{"formula": "Mo:ZrO2, tetragonal P42/nmc, 12.5% cation-site substitution with 6.25% cation-site vacancies as charge compensation", "case": "fully relaxed Zr26Mo4O64 supercell, one special quasi-random structure", "xc": "PBEsol", "remark": "the same calculation in r2SCAN+rVV10 missed its lab check; the tetragonal cell is distorted, and is tetragonal only on average", "direction-averaged clamped-strain static permittivity": 34.7, "lowest eigenvalue of the clamped static dielectric tensor": 29.0, "intermediate principal value of the clamped static dielectric tensor": 35.8, "highest principal component of the static clamped-strain permittivity": 39.4}
{"formula": "perovskite phase of GdScO3", "case": "(001) film at +3% biaxial strain, space group Cc, pseudocubic axes a ≤ b, single domain at 0 K and fixed strain", "xc": "r2SCAN+rVV10 with PBEsol's Born charges and ε∞", "remark": "not checked against measurements", "mean static relative permittivity": 19.7, "static k value in the film thickness direction": 18.2, "total (electronic + ionic) dielectric constant along a": 20.5, "b-axis static dielectric constant": 20.5, "total (ionic + electronic) dielectric constant in the c direction": 18.2}
{"formula": "t-phase (P42/nmc) Hf0.5Zr0.5O2 with Al and Si dopants on 6.25% and 3.12% of the cation sites and compensating vacancies on 1.56% of the O sublattice", "case": "fully relaxed Zr15Hf14Al2SiO63 supercell, one special quasi-random structure", "xc": "r2SCAN+rVV10", "remark": "this method missed its lab check; the tetragonal cell is distorted, and is tetragonal only on average", "direction-averaged clamped-strain static permittivity": 30.6, "lowest eigenvalue of the clamped static dielectric tensor": 19.3, "intermediate principal value of the clamped static dielectric tensor": 33.5, "highest principal component of the static clamped-strain permittivity": 38.9}
{"formula": "8-formula-unit SrTiO3 perovskite supercell with 1 La substituted for Sr and 1 Sc for Ti", "case": "one quasi-random cell, stress-free, space group R3, pseudocubic axes a ≤ b ≤ c, single domain at 0 K and fixed strain", "xc": "r2SCAN+rVV10 with PBEsol's Born charges and ε∞", "remark": "this method missed its lab check; a very soft mode makes the permittivity uncertain along one axis; the cell is polar, so this may be a frozen ferroelectric's response; omits the quantum motion that keeps real SrTiO3 non-polar", "mean static relative permittivity": 129, "total (electronic + ionic) dielectric constant along a": 129, "b-axis static dielectric constant": 129, "total (ionic + electronic) dielectric constant in the c direction": 129}
{"formula": "Ba-doped m-ZrO2 (P21/c), 6.25 cat% Ba, with 3.12% compensating O vacancies", "case": "εxx = εyy = -2% referred to the polar phase's (111) plane, this phase's own lowest-energy orientation, one SQS realization, Zr30Ba2O62", "xc": "r²SCAN", "remark": "not checked against measurements", "direction-averaged clamped-strain static permittivity": 21.8, "static permittivity normal to the film at fixed strain, with its long axis at about 55° to the film's normal, its twofold axis at about 55° to the film's normal and the normal within its acute angle": 21.8, "mean high-frequency relative permittivity": 4.80, "lowest eigenvalue of the clamped static dielectric tensor": 17.2, "intermediate principal value of the clamped static dielectric tensor": 22.4, "highest principal component of the static clamped-strain permittivity": 25.7}
{"formula": "Hf0.5Zr0.5O2, polar orthorhombic phase (Pca21)", "case": "(111) film, +3% epitaxial strain, one Hf16Zr16O64 SQS supercell", "xc": "r²SCAN", "remark": "not checked against measurements", "direction-averaged clamped-strain static permittivity": 29.3, "out-of-plane static dielectric constant at fixed strain": 27.1, "mean high-frequency relative permittivity": 4.84, "static dielectric constant for E ∥ a (long axis), clamped cell": 21.7, "κ along b (static, fixed strain)": 32.1, "static k value along the polar c axis at fixed strain": 34.2}
{"formula": "Hf0.5Zr0.5O2 in the tetragonal P42/nmc structure with Y replacing 18.8% of the cations, charge-balanced by vacancies on 4.69% of the O sites", "case": "fully relaxed Hf13Zr13Y6O61 supercell, one special quasi-random structure", "xc": "LDA", "remark": "the same calculation in r2SCAN+rVV10 missed its lab check; the tetragonal cell is distorted, and is tetragonal only on average; nearer to cubic than to tetragonal", "direction-averaged clamped-strain static permittivity": 27.7, "lowest eigenvalue of the clamped static dielectric tensor": 25.4, "intermediate principal value of the clamped static dielectric tensor": 27.1, "highest principal component of the static clamped-strain permittivity": 30.7}
{"formula": "tetragonal (P42/nmc) Hf0.5Zr0.5O2 co-doped with 6.25 at.% Lu and 6.25 at.% Ta (cation basis)", "case": "fully relaxed Hf14Zr14Lu2Ta2O64 supercell, one special quasi-random structure", "xc": "PBEsol", "remark": "the same calculation in r2SCAN+rVV10 missed its lab check; linear only in small fields", "direction-averaged clamped-strain static permittivity": 68.9, "lowest eigenvalue of the clamped static dielectric tensor": 21.1, "intermediate principal value of the clamped static dielectric tensor": 77.2, "highest principal component of the static clamped-strain permittivity": 108.3}
{"formula": "Be-doped m-ZrO2 (P21/c), 6.25 cat% Be, with 3.12% compensating O vacancies", "case": "fully relaxed Zr30Be2O62 supercell, one special quasi-random structure", "xc": "LDA", "direction-averaged clamped-strain static permittivity": 17.9, "lowest eigenvalue of the clamped static dielectric tensor": 15.4, "intermediate principal value of the clamped static dielectric tensor": 18.5, "highest principal component of the static clamped-strain permittivity": 19.9}
{"formula": "Hf0.5Zr0.5O2 in the tetragonal P42/nmc structure with Y replacing 12.5% of the cations, charge-balanced by vacancies on 3.12% of the O sites", "case": "εxx = εyy = +2% referred to the polar phase's (111) plane, this phase's own lowest-energy orientation, one SQS realization, Hf14Zr14Y4O62", "xc": "PBEsol", "remark": "the same calculation in r2SCAN+rVV10 missed its lab check; the tetragonal cell is distorted, and is tetragonal only on average", "direction-averaged clamped-strain static permittivity": 30.6, "strain-clamped static relative permittivity normal to the film, c axis at about 55° to the normal": 25.0, "lowest eigenvalue of the clamped static dielectric tensor": 23.3, "intermediate principal value of the clamped static dielectric tensor": 29.4, "highest principal component of the static clamped-strain permittivity": 39.3}
{"formula": "perovskite phase of SrTiO3", "case": "(111) film clamped to the lattice of SrNbO3, space group Cc, pseudocubic axes a ≤ b ≤ c, single domain at 0 K and fixed strain", "xc": "LDA", "remark": "the same calculation in r2SCAN+rVV10 missed its lab check; the cell is polar, so this may be a frozen ferroelectric's response; omits the quantum motion that keeps real SrTiO3 non-polar", "mean static relative permittivity": 148, "static k value in the film thickness direction": 89.5, "total (electronic + ionic) dielectric constant along a": 87.8, "b-axis static dielectric constant": 167, "total (ionic + electronic) dielectric constant in the c direction": 190}
{"formula": "rutile TiO2", "case": "(101) film strained 50% of the way to the lattice of SnO2, space group P1, the ideal rutile cell's axes, single domain at 0 K and fixed strain", "xc": "PBEsol", "remark": "the same calculation in r2SCAN+rVV10 missed its lab check; undoped rutile TiO2 comes out much too soft", "mean static relative permittivity": 244, "static k value in the film thickness direction": 257, "total (electronic + ionic) dielectric constant along a": 158, "b-axis static dielectric constant": 141, "total (ionic + electronic) dielectric constant in the c direction": 433}